First-principles data

When SbSiTe₂ (P-3m1, no. 164) (without spin polarization) is calculated with r²SCAN+rVV10, the formation energy is 0.04 eV atom⁻¹. When Cu₄SrO₃ (C2/m, no. 12) is calculated with DFT (r2SCAN), the formation energy is -1.10 eV atom⁻¹. We ran DFT (r2SCAN) on Ti₃C₂ (C2/m, no. 12) and found that its formation energy is -0.90 eV atom⁻¹. When Pr2Cd6O8(O2) (P21/c) is calculated with DFT (r2SCAN), the formation energy is -1.78 eV atom⁻¹. We ran r²SCAN+rVV10 on Co3MnSe4 (Pmn21) and found that its formation energy is -0.41 eV atom⁻¹. We ran DFT (r2SCAN) on GaCu₅O₄ (P1, no. 1) and found that its formation energy is -0.88 eV atom⁻¹. When Rh₄FeBa₂B₄ (Fmmm, no. 69) is calculated with DFT (r2SCAN), the formation energy is -0.38 eV atom⁻¹. When NbGe6 (Cmcm) is calculated with DFT (r2SCAN), the formation energy is 0.06 eV atom⁻¹. When Cu₂AsF (P1, no. 1) is calculated with r²SCAN+rVV10, the formation energy is -0.72 eV atom⁻¹. We ran DFT (r2SCAN) on VNbO₅ (Cc, no. 9) and found that its formation energy is -2.65 eV atom⁻¹. We ran DFT (r2SCAN) on SnTi₃Ho (Pmma, no. 51) and found that its formation energy is -0.36 eV atom⁻¹. When PbSi6 (Cmmm) is calculated with DFT (r2SCAN), the formation energy is 0.03 eV atom⁻¹. We ran r²SCAN+rVV10 on MoSe₄ (P1, no. 1) and found that its formation energy is -0.41 eV atom⁻¹. When Ni₂SbP (Pmmn, no. 59) is calculated with r²SCAN+rVV10, the formation energy is -0.34 eV atom⁻¹. We ran DFT (r2SCAN) on HgZnSe2 (C2/c) and found that its formation energy is -0.49 eV atom⁻¹. When TiCaN₂ (I4₁/amd, no. 141) is calculated with DFT (r2SCAN), the formation energy is -1.43 eV atom⁻¹.